Simulation summary

SrTiGeO5 (space group P2_1/c), neutral germanium vacancy (VGe), in the germanium-rich limit by r²SCAN -> change in total magnetic moment 0.0 μ_B
AgCrF7(010) (space group Pnma), 2 F termination above AgCrF3 by r²SCAN -> bulk CBM minus lowest unoccupied surface-state energy 0.15 eV, isotropic part of the surface stress tensor (positive for tension) 0.1 N/m
SrAu2Ge2(001) (space group I4/mmm), half a plane of Au termination above Ge by r²SCAN -> out-of-plane displacement of outer gold atoms (positive away from the slab centre) -0.57 angstrom
θ-aluminum(III) oxide (space group C2/m), fluorine–fluorine complex (FO–FO) by r²SCAN -> lowest calculated energy vs. the NN pair (charge +2, separation 3.69 Å) -0.01 eV
Al2Te5(001) (space group C2/m), half a plane of Te termination above Te and AlTe by r2SCAN+rVV10 -> out-of-plane displacement of outer tellurium atoms (positive away from the slab centre) -0.32 angstrom
SrCa3Cu(001) (space group P2_1/m), Sr termination above Ca by r²SCAN -> E_vac − EF 2.63 eV
MgCoBO4 (space group Pnma), N on O's site, site 4c at 0.42 0.25 0.25 by r2SCAN with HSE06 band edges -> emission FWHM at 300 K for hole capture in charge state -1 0.55 eV
YCo2B2 (space group I4/mmm), (001) surface, ending in Y over B and, on the other side, ending in B over 2 Co by r²SCAN -> γ_avg 2.02 J m-2, mean tensile surface stress averaged over in-plane directions -0.2 N/m